First-principles data

* layered hexagonal (held flat) Zn0.67Mg0.33O with Ce on 2.08% of the cation sites and compensating vacancies on 2.08% of the cation sites, stress-free, one quasi-random Zn30Mg16CeO48 cell: HSE06 on r2SCAN+rVV10 geometries (remark: not checked against measurements) energy above the wurtzite phase 73.8 meV per formula unit
* rock salt AlN with In on 4.17% of the cation sites and Lu on 4.17% of the cation sites, stress-free, one quasi-random Al44In2Lu2N48 cell: r²SCAN (remark: the same calculation in r2SCAN+rVV10 missed its lab check) energy above the wurtzite phase 394.7 meV per formula unit
* Ga-doped layered hexagonal ZnO with charge-compensating cation vacancies (Ga on 12.5%, vacancies on 6.25% of cation sites), layers held flat, fully relaxed, single Zn$_{39}$Ga$_6$O$_{48}$ SQS: r²SCAN (remark: not checked against measurements) energy above the wurtzite phase 74.8 meV per formula unit
* AlN:Li,P (4.17 and 4.17 cat%, respectively), layered hexagonal structure with the layers fixed flat, fully relaxed, single Al$_{44}$Li$_2$P$_2$N$_{48}$ SQS: r²SCAN (remark: not checked against measurements) energy above the wurtzite phase 231.0 meV per formula unit
* (Be, Zr)-codoped AlN in the rocksalt structure (8.33% and 8.33% of cation sites, respectively), fully relaxed, single Al$_{40}$Be$_4$Zr$_4$N$_{48}$ SQS: r2SCAN+rVV10 (remark: this method missed its lab check) energy above the wurtzite phase 274.6 meV per formula unit
* rock salt GaN with Li on 8.33% of the cation sites and Si on 16.7% of the cation sites, stress-free, one quasi-random Ga36Si8Li4N48 cell: r²SCAN (remark: the same calculation in r2SCAN+rVV10 missed its lab check) energy above the wurtzite phase 808.5 meV per formula unit
* zinc blende GaN with Be on 8.33% of the cation sites and Zr on 8.33% of the cation sites, stress-free, one quasi-random Ga40Be4Zr4N48 cell: r²SCAN (remark: not checked against measurements) energy above the wurtzite phase 8.7 meV per formula unit
* (Mg, Mo)-codoped AlN in the rocksalt structure (6.25% and 2.08% of cation sites, respectively), fully relaxed, single Al$_{44}$Mg$_3$MoN$_{48}$ SQS: r2SCAN+rVV10 (remark: this method missed its lab check) energy above the wurtzite phase 246.9 meV per formula unit